Calculated properties

r2SCAN+rVV10 run on ZnEt2 adsorbed on bare β-Si3N4(10-10), coverage 0.76 per nm², intact (remark: at best metastable, as a reacted form is lower in r2SCAN+rVV10) finished: shortest Zn_ads–N_surf bond distance = 2.14 Å, shortest H_ads–Si_surf bond distance = 1.68 Å, largest change in C-H bond length on adsorption = 0.168 Å, largest change in Zn-C bond length on adsorption = 0.139 Å, largest change in C-C bond length on adsorption = -0.017 Å